DFT results

| formula | space group | system | method | remark | result |
|---|---|---|---|---|---|
| Au4AgIn | C2/m | -1.6% uniaxial strain along [001] | r2SCAN | - | density of states within about 0.2 eV of the Fermi level 0.283 states/eV per atom; energy relative to the unstrained cell 1.026 meV/atom; uniaxial stress, positive in tension -1.182 GPa |
| Ga2Al2N3As | P3m1 | +2% biaxial strain in the (0001) plane | HSE06 | - | density of states within about 0.2 eV of the Fermi level 0.055 states/eV per atom; energy relative to the unstrained cell 9.599 meV/atom; mean in-plane stress, positive in tension 5.556 GPa |
| CrMo3Ru2 | R-3m | +2.4% biaxial strain in the (11-20) plane | WC | - | density of states within about 0.2 eV of the Fermi level 0.751 states/eV per atom |
| TaMo6 | R-3m, No. 166 | - | optB88-vdW | - | density of states within about 0.2 eV of the Fermi level 0.530 states/eV per atom |
| NbTi3Sb2P2 | P3m1 | +3% uniaxial strain along [0001] | r2SCAN+SOC | - | density of states within about 0.2 eV of the Fermi level 0.431 states/eV per atom |
| epsilon-Ti2N | P42/mnm | -3% biaxial strain in the (110) plane, other dimensions held | r2SCAN | - | density of states within about 0.2 eV of the Fermi level 0.426 states/eV per atom; energy relative to the unstrained cell 41.60 meV/atom; mean in-plane stress, positive in tension -19.46 GPa |
| Ru3PtAl4 | Pmmm, No. 47 | - | PBEsol | - | density of states within about 0.2 eV of the Fermi level 0.551 states/eV per atom; shear modulus (Hill average) 114.6 GPa; Young's modulus (Hill average) 292.5 GPa; Poisson's ratio (Hill average) 0.277; longitudinal speed of sound in a polycrystal 6.273 km/s; transverse speed of sound in a polycrystal 3.486 km/s |
| Zr4GeC2S | P-6m2 | - | rMS-RPBEl | - | density of states within about 0.2 eV of the Fermi level 0.348 states/eV per atom |
| Ta2Nb2CN3 | Amm2, No. 38 | - | HSE06 | - | density of states within about 0.2 eV of the Fermi level 0.353 states/eV per atom |
| MoCu2 | Fd-3m, No. 227 | - | PBEsol | - | density of states within about 0.2 eV of the Fermi level 0.851 states/eV per atom; Drude plasma energy (mean over directions) 4.210 eV |
| V4AlSnC2 | P-6m2, No. 187 | - | r2SCAN+SOC | - | density of states within about 0.2 eV of the Fermi level 0.560 states/eV per atom |
| Ba2Zn4Bi3P | C222, No. 21 | - | r2SCAN | doubtful | density of states within about 0.2 eV of the Fermi level 0.233 states/eV per atom |
| Mg4IrCu | I422 | - | r2SCAN | - | density of states within about 0.2 eV of the Fermi level 0.205 states/eV per atom |
| ZrCoNiSi2 | I-4m2, No. 119 | -2% uniaxial strain along [001] | LDA | - | density of states within about 0.2 eV of the Fermi level 0.674 states/eV per atom; spin polarisation near the Fermi level -7.62 %; largest spin moment on one atom 0.497 μB |
| V2RhSi2 | P4/mbm, No. 127 | on the lattice of Ti2RhSi2 | PBEsol | - | density of states within about 0.2 eV of the Fermi level 0.720 states/eV per atom; spin polarisation near the Fermi level 29.45 %; largest spin moment on one atom 0.667 μB |
| PdBr4 | I41md, No. 109 | - | r2SCAN+SOC | - | density of states within about 0.2 eV of the Fermi level 0.917 states/eV per atom |
| Mg2Sc2Pd | I4/mmm | - | OFR2 | - | density of states within about 0.2 eV of the Fermi level 0.614 states/eV per atom |
| Ta5Ru | Cmmm | +3% uniaxial strain along [100] | optB88-vdW | - | density of states within about 0.2 eV of the Fermi level 0.770 states/eV per atom |
| YRu2GeSi | I4mm, No. 107 | +3% biaxial strain in the (001) plane, other dimensions held | PBEsol | doubtful: the average over energy may be far from the value at the Fermi level itself, and can even change the other way | density of states within about 0.2 eV of the Fermi level 0.482 states/eV per atom |
| PtPd2 | Cmcm | - | PBEsol | - | density of states within about 0.2 eV of the Fermi level 1.909 states/eV per atom |
| Au8Sn | I4/mmm, No. 139 | - | HSE06 | doubtful | density of states within about 0.2 eV of the Fermi level 0.224 states/eV per atom |
| Mo5Pt3 | Cmmm, No. 65 | on the lattice of Nb5Pt3 | HSE06 | - | density of states within about 0.2 eV of the Fermi level 0.713 states/eV per atom |
| NbVAl2 | I4/mmm | - | MS2 | - | density of states within about 0.2 eV of the Fermi level 0.587 states/eV per atom; mean Fermi velocity 4.657 10⁵ m/s |
| IrPdCuAl | F-43m | - | LDA (VWN) | - | density of states within about 0.2 eV of the Fermi level 0.377 states/eV per atom; mean Fermi velocity 5.443 10⁵ m/s |